Calculated properties

Cu2Au2TiO4 (No. 166) by r2SCAN+U => ΔHf -1.18 eV per atom
Ba3YN3 (P21/c) by r2SCAN+rVV10 => ΔHf -0.96 eV per atom
Ta5PtC4 (P63/mmc) by GGA-PBEsol => ΔHf -0.66 eV per atom
Zn2Ru2O5 (P1) by r²SCAN => ΔHf -1.21 eV per atom
MgMo2O7 (No. 205) by r²SCAN => ΔHf -2.31 eV per atom
ordered NiSe0.5S0.5 (No. 51) by r2SCAN+rVV10 => ΔHf -0.42 eV per atom
OsSb2O7 (No. 2) by r2SCAN+rVV10 => ΔHf -1.30 eV per atom
Cr2SiBi (P4/nmm) by r2SCAN+rVV10 => ΔHf 0.09 eV per atom
Ni2HfO4 (No. 1) by r2SCAN+U => ΔHf -2.29 eV per atom
TiRu3B2 (P63/mcm) by r²SCAN => ΔHf -0.34 eV per atom
Be6Al2O9 (No. 162) by HSE => ΔHf -2.90 eV per atom
Ba2YBiO6 (No. 12) by r2SCAN+rVV10 => ΔHf -2.75 eV per atom